{"compound": "polar orthorhombic Hf₀.₇₅Zr₀.₂₅O₂ (space group 29) with cation-site Ba at 3.12% and compensating O vacancies on 1.56% of the O sublattice", "system": "cell and ions relaxed to zero stress, single Hf₂₃Zr₈BaO₆₃ SQS cell, single-domain state, 1 along the long axis, 3 along P measured from the fluorite phase", "method": "DFT (LDA)", "remark": "not checked against measurements", "stiffness coefficient C44 [GPa]": 91, "stiffness coefficient C55 [GPa]": 92, "stiffness coefficient C66 [GPa]": 126}
{"compound": "4-atom Mg cluster on the Cu(111) surface", "system": "most stable flat-lying geometry", "method": "r²SCAN+rVV10", "shortest Mg-Mg distance in the cluster [Å]": 3.01, "shortest distance to a surface Cu atom [Å]": 2.49, "overall charge state of the cluster from Bader charge analysis [e]": 3.58, "cluster-projected net spin moment, Hirshfeld scheme [μB]": 0.0, "binding energy of the cluster to the surface, relative to the free cluster in the same frozen geometry (positive if bound) [eV]": 7.05}
{"compound": "SiO₂ film on the Si(001) substrate in model 3", "system": "O atom (bonded to 3 Si at 1.76 to 1.88 Å; 2.6 Å from the defect's centre; 1.6 Å into the Si from the interface) at interstitial H (charge +1; 0.5 Å into the amorphous SiO2 from the interface) in a stack", "method": "HSE06 ΔSCF", "remark": "atoms' shifts narrowly missed their lab check; one small model of the interface; includes a wider rearrangement of the stack; includes this model's interface dipole", "ΔEB(O 1s) referenced to the average line position inside the a-SiO₂ layer without the defect [eV]": 0.58}
{"compound": "Al-doped, O-deficient anatase TiO₂ (2 Al_Ti + 1 V_O in 8 f.u.)", "system": "lowest arrangement found, (001) film at +2% biaxial strain, space group P-1, the ideal anatase cell's axes a ≤ b, single domain at 0 K and fixed strain", "method": "DFT-PBEsol", "remark": "the same calculation in r2SCAN+rVV10 missed its lab check", "⟨εs⟩": 17.8, "static dielectric constant εs normal to the film plane": 16.3, "static dielectric tensor component εaa": 17.1, "static dielectric tensor component εbb": 19.6, "zero-frequency relative permittivity for E ∥ c": 16.6}
{"compound": "the reaction MoCp(CO)2* → Mo(CO)2* + (Cp)* on Mo(110) precovered with 11.4 O per nm²", "system": "1.75 nm² cell", "method": "RPBE//rev-vdW-DF2", "remark": "this method puts whole depositions too far uphill; the layer rearranges into a higher form than its reference, and a lower one may exist; the layer has a lower arrangement that the search missed", "reaction energy with each species adsorbed separately [eV]": 2.18}
{"compound": "(Zn, Ta)-codoped w-AlN with Zn on 16.7% and Ta on 8.33% of cation sites", "system": "zero stress, one Al₃₆Zn₈Ta₄N₄₈ special quasirandom structure (SQS)", "method": "DFT-HSE06", "open-circuit LA velocity along c, vL^D [km s⁻¹]": 8.67}
{"compound": "amorphous phase of In-Ga-Zn-O with 2:2:1 cation stoichiometry", "system": "O atom (bonded to 2 In and 1 Ga at 1.87 to 2.09 Å), quenched sample no. 6, free of defects", "method": "HSE06 on r²SCAN geometries", "remark": "such values missed their lab check; a learned potential made the glass", "¹⁷O QCC (C_Q) [MHz]": 4.04}
{"compound": "adatom of O on the S face of free-standing Janus 2H-MoSSe monolayer", "method": "DFT-HSE06", "remark": "not checked against measurements", "formation energy of the neutral defect relative to gas-phase O₂ [eV]": -0.34}
{"compound": "the reaction MoO2(HBr)(NH2)* → MoO2(NH2)* + HBr* on Mo/N-terminated β-Mo2N(001)", "method": "rev-vdW-DF2", "remark": "this method puts whole depositions too far uphill", "reaction energy with each species adsorbed separately [eV]": -0.08}
{"compound": "splitting of Si(OH)₃–CH₃ (a cluster mimicking low-k organosilica) at the Si–C bond by HF under aqueous conditions", "system": "3 additional explicit water molecules, 1 M etchant, associative pathway, not the lowest path found", "method": "DLPNO-CCSD(T)/CBS//B3LYP-D4 plus ωB97M-V/SMD solvation", "remark": "this method missed its lab check", "maximum Gibbs energy rise from the reactants or any minimum to a later transition state at 25 °C [kJ/mol]": 181.1}
{"compound": "α-cristobalite SiO₂(101) with a surface fluorine density of 4.9 nm⁻²", "system": "etch step (*O)2SiF2 + CHF3(g) → (*O)SiF3 + *OCHF2 (CHF3 breaking the Si-O back bond; once the site has reacted with 1 HF), simulation cell of 1.63 nm²", "method": "r²SCAN+rVV10", "remark": "so low a frequency is only rough", "lower bound on the magnitude of the TS imaginary frequency [cm^-1]": 156}
{"compound": "HfO2", "space_group": "Pca21", "system": "vacancy of Hf, net spin 0 μB at charge -2 and 1 μB at charge -3, in a metastable form at charge -3", "method": "HISS", "remark": "a lower electronic state was found; one charge is never the lowest (negative U); one vibration describes it poorly; from an extrapolated curve; such values missed their lab check", "Huang–Rhys factor in charge state -3, starting from the geometry of charge state -2": 100}
{"compound": "InGaZnO₄ quenched into the amorphous state at 3 K ps⁻¹", "system": "O atom (bonded to 1 Ga and 3 Zn; 2.31 Å from the defect) at an O vacancy (charge +2; the missing O was bonded to 1 In, 1 Ga and 2 Zn; nearest metals Zn at 2.1 Å, Zn at 2.2 Å, Ga at 2.2 Å, In at 2.3 Å and Ga at 2.9 Å)", "method": "HSE06 on r²SCAN geometries", "remark": "such values missed their lab check; a learned potential made the glass", "¹⁷O QCC (C_Q) [MHz]": 3.48}
{"compound": "In-Zn-O in the amorphous phase (In:Zn at. ratio 1:3)", "system": "Zn atom (bonded to 4 O; to 5 O without the defect; 3.72 Å from the defect) at an O vacancy (charge +2; the missing O was bonded to 2 In and 2 Zn; nearest metals In at 2.2 Å, Zn at 2.5 Å, Zn at 2.5 Å, In at 2.7 Å and In at 3.2 Å)", "method": "DFT-r2SCAN", "remark": "not checked against measurements; a learned potential made the glass; without the cell's charged background, about 0.2 eV higher per unit of positive charge; with the core hole its sign may differ", "initial-state Zn 1s core-level shift (CLS) from the mean Zn binding energy in the defect-free film [eV]": -0.17, "initial-state contribution to the Zn 1s binding energy shift, referenced to the same atom with no defect present [eV]": -0.17}
{"compound": "atomic O adsorbed on bare Ge(100), with buckled dimers (p(2×2))", "system": "coverage 0.78 per nm²", "method": "ωB97M-V//r²SCAN+rVV10", "remark": "the same calculation in r2SCAN+rVV10 missed its lab check; a bond of the surface opens", "adsorption energy (negative if bound) [eV]": -5.33, "Ead referenced to 0.5 O₂ [eV]": -2.65}
{"compound": "zinc-blende-type AlN alloyed with Y at a cation fraction of 41.7%", "system": "zero stress, one Al₂₈Y₂₀N₄₈ special quasirandom structure (SQS)", "method": "DFT-PBEsol", "remark": "not checked against measurements", "energy relative to the wurtzite phase [meV per formula unit]": 99.9}